DFT results

We ran PET-OMat-S (machine-learned potential) on an As$_\text{Se}$ center in trigonal Mg$_{2}$SnZn$_{3}$S$_{3}$Se$_{3}$ [P31m] (1 in 9) and found that its ΔE$_{sub}$ is 1.26 eV.
As measured, GeTe (R3m) has a formation enthalpy of -7.8 kcal/mol (298 K). We ran BLYP on rhombohedral germanium(II) telluride (remark: doubtful: it includes the strain energy of another functional's geometry) and found that its ΔH$_{f}$ is 0.04 eV atom⁻¹.
When Sn substituting for Sb in In2PSb [R3m] (1 in 7) is calculated with LDA (remark: doubtful: it includes the strain energy of another functional's geometry), the ΔE$_{sub}$ is 0.69 eV.
When monoclinic strontium cadmium iron oxide Sr$_{3}$CdFe$_{2}$O$_{6}$ [C2/m] is calculated with PBE, the lattice parameter along the a axis is 9.024 Å, the cell parameter along the b axis is 5.792 Å, the unit-cell edge length c is 6.763 Å, the D$_{calc}$ is 5.548 g/cm3, the average nearest-neighbour interatomic distance is 2.135 Å and the interaxial angle β in the conventional cell is 99.11 degrees.
We ran PBEsol on hexagonal indium copper antimonide InCu$_{2}$Sb [P-6m2] and found that its electronic DOS in a window of about ±0.2 eV centered on the Fermi energy is 0.319 states/eV per atom and its average Fermi velocity is 9.761 10⁵ m/s.
When tetragonal beryllium zinc oxide Be$_{3}$ZnO$_{4}$ [I-42m] (under +0.5% of biaxial strain in the (001) plane) is calculated with PBEsol, the lattice parameter along the a axis is 4.046 Å and the unit-cell edge length c is 7.808 Å.
We ran PBEsol on the (010) surface plane of orthorhombic intermetallic IrPd$_{2}$ [Cmmm] (11.6 Å film) and found that its average nearest-neighbour interatomic distance is 2.670 Å, its distance between the top and bottom atomic planes of the slab is 9.801 Å and its closest atom–atom distance is 2.638 Å.
We ran LDA on a sheet of tetragonal AuBr (aurous bromide) [P4$_{2}$/ncm] (1 layer) and found that its electron affinity χ is 3.32 eV.
We ran rev-vdW-DF2 on a sheet of PtTe [R-3m] (2 layers) and found that its vacuum work function is 4.80 eV.
When a neutral Ga-on-In antisite (next to 4 Sb) in In3Ga2P3Sb2 [Cm] (30-atom cell) is calculated with PBE, the mean outward relaxation of the nearest neighbours around the defect is -0.131 Å and the maximum host-atom displacement Δr$_{max}$ is 0.180 Å.
We ran PBE on trigonal ordered Ba$_{0.5}$Sr$_{0.5}$Si$_{2}$ [P-3m1] and found that its electronic DOS in a window of about ±0.4 eV centered on the Fermi energy is 0.274 states/eV per atom.
We ran PBE on a Mg$_\text{Zn}$ center in rhombohedral ordered Cd$_{0.5}$Zn$_{0.5}$O [R3m] (25% Mg) and found that its computed electronic gap between occupied and empty levels is 0.187 eV.
We ran PBEsol on tetragonal ordered Al$_{0.5}$Ga$_{0.5}$BAs$_{2}$ [P-42m] and found that its orientationally averaged effective hole mass (harmonic average) is 0.198 m₀, its Voigt–Reuss–Hill shear modulus is 63.58 GPa, its Hill Young's modulus E$_{H}$ is 156.2 GPa, its highest zone-center phonon frequency of the computed cell is 606.5 cm⁻¹, its polycrystalline Poisson's ratio ν (Hill average) is 0.229 and its empirical Vickers hardness estimate is 9.600 GPa.
We ran PBE on a neutral Cu$_\text{i}$ center in zinc-blende aluminum monophosphide (54-atom cell, P-rich) (remark: doubtful: it includes the strain energy of another functional's geometry) and found that its defect formation enthalpy ΔH$_{f}$ is 1.68 eV.
When a neutral H$_\text{i}$ center in orthorhombic ruthenium diboride (24-atom cell, B-rich) is calculated with PET-MAD-S 1.6 (machine-learned potential), the defect formation enthalpy ΔH$_{f}$ is 1.47 eV.
As measured, undoped AlAs (zincblende, F-43m) has a band gap of 2.15 eV (300 K, indirect). When a Si$_\text{As}$ center in zinc-blende aluminium arsenide (1 in 16) is calculated with PBE, the computed widest band gap in the vicinity of the Fermi level is 1.320 eV and the computed electronic gap between occupied and empty levels is 0.000 eV.
When the (100) surface plane of monoclinic sodium lithium cobalt oxide Na$_{2}$LiCo$_{3}$O$_{6}$ [C2/m] (18.9 Å film) is calculated with LDA+U, the electron affinity χ is 2.61 eV.
In the lab, bulk As2Se3 (P21/c) shows a band gap of 1.85 eV. We ran PBEsol+D3(BJ) on a sheet of monoclinic As$_{2}$Se$_{3}$ (diarsenic triselenide) [P2$_{1}$/c] (2 layers) and found that its computed band gap is 1.05 eV.
When tetragonal cerium nickel gallium arsenide CeNi$_{2}$GaAs [I4mm] is calculated with r2SCAN (remark: doubtful), the electronic DOS in a window of about ±0.2 eV centered on the Fermi energy is 0.990 states/eV per atom.
When the (010) surface plane of monoclinic ordered In$_{0.25}$Ga$_{0.25}$Al$_{0.5}$N [Cm] (6.4 Å film) is calculated with PBE+D3(BJ), the electron affinity χ is 3.97 eV.
When the (100) surface plane of tetragonal ordered In$_{0.6}$Ga$_{0.4}$ [I4/mmm] (3.4 Å film) is calculated with PBE (remark: doubtful), the electronic DOS in a window of about ±0.2 eV centered on the Fermi energy is 0.742 states/eV per atom.
When the (11-20) surface plane of rhombohedral Ge$_{2}$SiC [R3m] (7.1 Å film) is calculated with rSCAN (remark: doubtful: it includes the strain energy of another functional's geometry), the surface formation energy is 1.04 J/m².
When the (11-20) surface plane of trigonal BAlN$_{2}$ [P3m1] (5.7 Å film) is calculated with PBE+D4, the VBM depth below vacuum is 5.07 eV.
When CaZnCu4O6 [Pmm2] is calculated with PBE, the D$_{calc}$ is 5.431 g/cm3, the average nearest-neighbour interatomic distance is 1.957 Å, the lattice parameter along the a axis is 4.020 Å, the cell parameter along the b axis is 10.09 Å, the unit-cell edge length c is 3.434 Å and the mean nearest-neighbour (NN) distance of calcium for a coordination number of 6 is 2.411 Å.
We ran HSE06@PBE on the (100) surface plane of tetragonal BaTeS$_{2}$ [P-42$_{1}$m] (3.6 Å film) and found that its electron affinity χ is 3.08 eV.
We ran PBE+D3(BJ) on an Al$_\text{Sn}$ center in a sheet of SnSb$_{2}$Te$_{4}$ (under +1% of biaxial strain in its plane, 1 in 4) and found that its vacuum work function is 4.50 eV.
When the (001) surface of HfZrO4 [P21] (10.4 Å film) is calculated with PBEsol, the surface formation energy is 2.24 J/m².
When monoclinic ordered Ga$_{0.75}$Al$_{0.25}$As$_{0.5}$P$_{0.5}$ [Cm] is calculated with r2SCAN, the lattice parameter along the a axis is 13.04 Å, the cell parameter along the b axis is 3.936 Å, the unit-cell edge length c is 6.813 Å, the D$_{calc}$ is 4.320 g/cm3, the average nearest-neighbour interatomic distance is 2.387 Å and the interaxial angle β in the conventional cell is 100.1 degrees.
When MoAlB MAB phase [Cmcm] is calculated with WC, the electronic DOS in a window of about ±0.2 eV centered on the Fermi energy is 0.227 states/eV per atom.
We ran PBEsol on MgScAlO4 [R3m] and found that its lattice parameter along the a axis is 3.242 Å, its unit-cell edge length c is 24.84 Å, its D$_{calc}$ is 3.532 g/cm3, its average nearest-neighbour interatomic distance is 1.929 Å and its mean nearest-neighbour (NN) distance of aluminum for a coordination number of 5 is 1.867 Å.
When trigonal CoZnOS [P3m1] is calculated with LDA, the net spin moment is 0.73 μ_B/atom.
We ran optB88-vdW on an In$_\text{Mo}$ center in trigonal ordered W$_{0.5}$Mo$_{0.5}$C [P-3m1] (11.1% In) and found that its electronic DOS in a window of about ±0.4 eV centered on the Fermi energy is 0.332 states/eV per atom.